DFT results

* hafnium zirconium tin sulfide HfZrSn2S8 (I-4m2, no. 119), (1 0 0) facet, 8.3 Å film: DFT-PBEsol specific surface energy 0.32 J m-2
* Li6S2Se (I4/mmm, no. 139): PET-OMat-S (machine-learned potential) atomic volume 16.3 Å³ per atom
* CrTi2CN2 (Immm, no. 71): PBEsol+DMFT largest paramagnetic-state d-shell local moment at long times 1.938 μ_B, max. instantaneous d moment 2.492 μ_B
* lutetium iron sulfide Lu2FeS4 (Fd-3m, no. 227), Br at the S position, 1 in 16: hybrid DFT (HSE06) D(E) averaged from about 0.4 eV below to about 0.4 eV above E_F 0.075 states/eV per atom, spin polarization ratio near the Fermi energy -92.19 %, total spin magnetic moment of the cell 15 μ_B, maximum atom-resolved spin moment 3.627 μ_B
* dipalladium silicide (P31m, no. 157), Au at the Pd position (4-fold site), 1 in 18: DFT-PBEsol substitution energy 1.10 eV
* CuNaK2F6 elpasolite: vdW-DF2 (remark: not the ground state) Poisson's ratio ν_H in the Hill approximation 0.263, polycrystalline P-wave velocity 5.154 km/s, S-wave velocity of the polycrystalline material 2.923 km/s, Θ_D (elastic) 395.4 K
* ZnSr2O2I2 (I4/mmm, no. 139), two-dimensional (2D) nanosheet, 2 layers: HISS+SOC calculated minimum direct band gap 4.350 eV, hole conductivity effective mass (directional harmonic mean) 0.454 m0
* manganese titanium selenide Mn2TiSe4 (Cm, no. 8), (0 1 0) facet, 5.2 Å film: hybrid DFT (HSE06) ionization potential (IP) 5.89 eV
* Mo4S3Se2Te3 (Pm, no. 6): ωB97X calculated largest spacing between adjacent energy levels near the Fermi level 5.622 eV, calculated energy separation between the highest filled and lowest empty states 5.622 eV
* potassium titanium niobium oxide K2TiNbO6 (P4mm, no. 99), Mn at the Ti position, 1 in 4: r2SCAN-L (remark: doubtful: it includes the strain energy of another functional's geometry) substitution energy 3.93 eV
* Ca-Zr-Zn compound CaZr4Zn5 (P4/mmm, no. 123), (1 0 1) facet, 6.6 Å film: r2SCAN+rVV10 specific surface energy 1.93 J m-2
* In5ZnAs5Sb (Fmm2, no. 42), far pair: r2SCAN+rVV10 (remark: doubtful: the reference from which the result counts may be unsound) binding energy E_b of the defect pair (negative for attraction) -0.056 eV
* cesium vanadium sulfide CsVS3 (P-1, no. 2), Ba at the Cs position, 16.7% Ba: DFT (r2SCAN) D(E) averaged from about 0.4 eV below to about 0.4 eV above E_F 0.243 states/eV per atom, spin polarization ratio near the Fermi energy 80.71 %, total spin magnetic moment of the cell 7 μ_B, maximum atom-resolved spin moment 1.184 μ_B
* Ba-Cu-Sn compound BaCuSn (P4/nmm, no. 129), (1 0 0) facet, 9.4 Å film: DFT-PBEsol specific surface energy 0.66 J m-2
* barium platinum sulfide Ba8Pt3S (R-3m, no. 166), Sr at the Ba position (next to 2 Pt and 1 S), 3.12% Sr: hybrid DFT (HSE06) D(E) averaged from about 0.4 eV below to about 0.4 eV above E_F 0.604 states/eV per atom
* Ti2NiAu (P4mm), (110) surface, 11.1 Å film: SevenNet-0 (machine-learned potential) specific surface energy 1.27 J m-2
* InGaAs2 (P-4m2): PET-MAD-S 1.6 (machine-learned potential) formation energy from the elements -0.39 eV per atom
* Mg-Y-Sc compound MgY2Sc (P4mm, no. 99), (1 1 0) facet, 12.4 Å film: r2SCAN+D3(BJ)-ATM specific surface energy 1.15 J m-2
* Sc3FeC4 (Immm), (010) surface, 4.3 Å film: DFT (r2SCAN) specific surface energy 2.38 J m-2
* InZn3Co4Ir4Hf4 (P-43m, no. 215): PET-OMat-S (machine-learned potential) bulk modulus 182 GPa
* barium lanthanum oxide BaLaO (P4/nmm, no. 129), neutral La-on-Ba antisite defect, 24-atom cell: hybrid DFT (HSE06) D(E) averaged from about 0.4 eV below to about 0.4 eV above E_F 0.904 states/eV per atom
* A15 PdV3, W at the Pd position, 1 in 8: WC D(E) averaged from about 0.4 eV below to about 0.4 eV above E_F 1.232 states/eV per atom
* HfPo (P6_3/mmc, no. 194), (11-20) facet, 9.3 Å film: r2SCAN+SOC calculated bandgap energy 0.00 eV
* Ti4Rh5Al (P4/mmm), (110) surface, 6.2 Å film: BEEF-vdW D(E) averaged from about 0.2 eV below to about 0.2 eV above E_F 0.955 states/eV per atom